First-principles data

## bulk crystalline Pb(C4H10NS)2, C4H10NS written in SMILES as CN(C)CC[S-], molecular crystal, space group P212121, 4 formula units per primitive cell
rev-vdW-DF2 results
remark: this method missed its lab check on differences between like compounds; probably too high, as the crystal has no thermal expansion or disorder
sublimation entropy ΔS_sub at 298 K and 1 bar: 220 J/(mol K)

## solid C4H10BCl3O (SMILES CC[O+](CC)[B-](Cl)(Cl)Cl), molecular crystal, space group Pbcn, 8 formula units per primitive cell
rev-vdW-DF2 results
remark: this method missed its lab check on differences between like compounds; probably too high, as the crystal has no thermal expansion or disorder
sublimation entropy ΔS_sub at 298 K and 1 bar: 196 J/(mol K)

## solid Pb(C6H12NS2)2 (C6H12NS2 has SMILES CCN(C(=S)[S-])C(C)C), molecular crystal, space group C2/c, 2 formula units per primitive cell
rev-vdW-DF2 results
remark: this method missed its lab check on differences between like compounds; probably too high, as the crystal has no thermal expansion or disorder; a very soft mode may overstate the entropy and pressure
sublimation entropy ΔS_sub at 298 K and 1 bar: 261 J/(mol K)

## sublimation Os2(C5H4Me)2(CO)4(s) → Os2(C5H4Me)2(CO)4(g), molecular crystal, space group P21/c, 2 formula units per primitive cell, hypothetical packing copied from the Ru analogue
rev-vdW-DF2 results
remark: this method missed its lab check on differences between like compounds; probably too high, as the crystal has no thermal expansion or disorder
sublimation entropy ΔS_sub at 298 K and 1 bar: 226 J/(mol K)